Relaxed structures from a DFT study of Pd on Al's site in AlN (P63mc)

They can include metastable forms, forms that only their symmetry keeps from distorting, and reference structures, such as a clean host or a free molecule. Many lattices were held, and may come from another functional. Learned potentials proposed many of the starting structures, and made any amorphous part.

A supercell with the defect (79 Al, 80 N and 1 Pd atoms, charge -1, net moment 2 μB), relaxed in HSE06:
160
Lattice="-12.4285 0 0 6.2142 -5.3817 9.9579 -1.5536 13.4542 0" pbc="T T T"
Al -12.452 1.838 0.008
Al -9.326 1.827 0
Al -7.754 4.492 0.001
Al -1.573 4.504 0.001
Al -9.309 7.149 0.003
Al -10.853 9.822 0.007
Al -1.548 9.855 0.003
Al -9.301 12.539 0
Al -6.205 12.561 0.003
Al -3.105 12.566 0.004
N -7.763 -0.902 1.904
N -4.658 -0.894 1.904
N -1.554 -0.894 1.907
N -9.321 1.802 1.906
N -6.217 1.789 1.897
N -3.11 1.794 1.9
N -0.011 1.809 1.914
N -10.878 4.484 1.901
N -7.762 4.486 1.903
N -4.663 4.483 1.899
N -1.562 4.491 1.903
N -9.316 7.162 1.905
N -6.211 7.176 1.898
N -3.111 7.173 1.901
N -0.001 7.173 1.901
N -10.869 9.849 1.91
N -7.765 9.864 1.9
N -4.659 9.87 1.9
N -1.552 9.861 1.905
N -10.87 -0.894 2.117
Al -10.881 0.912 2.504
Al -7.776 0.892 2.486
Al -4.662 0.897 2.489
Al -1.552 0.898 2.493
Al -9.321 3.591 2.488
Al -6.215 3.581 2.484
Al -3.108 3.587 2.487
Al -0.006 3.597 2.494
Al -10.876 6.276 2.488
Al -7.76 6.278 2.493
Al -4.662 6.277 2.489
Al -1.555 6.282 2.49
Al -9.317 8.962 2.486
Al -6.211 8.971 2.486
Al -3.105 8.97 2.484
Al 0.001 8.971 2.493
Al -10.867 11.647 2.503
Al -7.765 11.661 2.486
Al -4.658 11.665 2.488
Al -1.556 11.657 2.504
N -9.303 -1.806 4.413
N -6.211 -1.79 4.385
N -3.109 -1.79 4.387
N -0.017 -1.805 4.414
N -7.77 0.898 4.391
N -4.661 0.897 4.391
N -1.554 0.899 4.396
N 1.551 0.922 4.416
N -9.321 3.594 4.388
N -6.214 3.581 4.379
N -3.104 3.585 4.385
N -0.003 3.598 4.397
N -7.76 6.28 4.392
N -4.661 6.276 4.389
N -1.552 6.279 4.388
N 1.553 6.279 4.387
N -9.32 8.965 4.381
N -6.213 8.97 4.387
N -3.107 8.967 4.381
N -0.001 8.968 4.395
Al 1.554 -0.896 4.948
Al -7.764 -0.898 4.984
Al -4.661 -0.899 4.981
Al -1.557 -0.897 4.986
Al -9.32 1.801 4.984
Al -6.216 1.791 4.978
Al -3.108 1.793 4.981
Al -0.003 1.802 4.986
Al -7.764 4.481 4.972
Al -4.662 4.476 4.969
Al -1.557 4.488 4.984
Al 1.555 4.488 4.983
Al -9.32 7.176 4.972
Al -6.209 7.179 4.99
Al -3.105 7.177 4.973
Al 0.001 7.175 4.98
Al -7.772 9.869 4.968
Al -4.657 9.869 4.972
Al -1.557 9.861 4.986
Al 1.557 9.86 4.984
N -6.234 -3.577 6.852
N -3.095 -3.58 6.859
N -0.001 -3.594 6.885
N 3.103 -3.591 6.883
N -7.77 -0.892 6.881
N -4.662 -0.902 6.882
N -1.554 -0.894 6.883
N 1.551 -0.896 6.867
N -6.214 1.787 6.878
N -3.107 1.787 6.879
N -0.003 1.8 6.886
N 3.109 1.797 6.883
N -7.762 4.472 6.86
N -4.66 4.46 6.852
N -1.557 4.484 6.884
N 1.558 4.488 6.883
N -9.326 7.182 6.861
N -6.204 7.181 6.896
N -3.096 7.179 6.86
N 0.003 7.173 6.877
Al -6.221 -1.794 7.478
Al -3.105 -1.795 7.476
Al 0.001 -1.795 7.459
Al 3.103 -1.792 7.459
Al -7.769 0.899 7.471
Al -4.66 0.893 7.471
Al -1.552 0.897 7.472
Al 1.554 0.896 7.459
Al -6.211 3.585 7.466
Al -3.11 3.581 7.478
Al 0.002 3.593 7.474
Al 3.114 3.591 7.476
Al -7.775 6.272 7.458
Al -4.636 6.254 7.464
Al -1.553 6.281 7.475
Al 1.56 6.285 7.474
Al -6.222 9.006 7.467
Al -3.115 8.965 7.468
Al -0.001 8.966 7.47
Al 3.109 8.971 7.467
N -4.69 -4.192 9.293
N -4.442 6.111 9.296
N 4.505 6.18 9.304
N -1.562 -4.488 9.37
N 1.55 -4.481 9.37
N 4.65 -4.472 9.368
N -3.084 -1.754 9.373
N 0.003 -1.798 9.366
N 3.099 -1.788 9.365
N -6.251 -1.744 9.374
N -4.66 0.893 9.371
N -1.536 0.894 9.37
N 1.551 0.892 9.365
N 4.651 0.908 9.37
N -3.08 3.535 9.374
N -6.209 3.571 9.365
N 0.009 3.591 9.372
N 3.1 3.57 9.373
N -1.517 6.279 9.371
N 1.545 6.288 9.372
Pd -6.165 7.206 9.932
Al -0.008 -3.593 9.952
Al 3.102 -3.583 9.954
Al -4.667 -0.903 9.953
Al 1.549 -0.899 9.953
Al -6.215 1.788 9.956
Al 0.006 1.799 9.954
Al 3.098 1.792 9.957
Al -1.554 4.482 9.952
Al 1.562 4.494 9.954
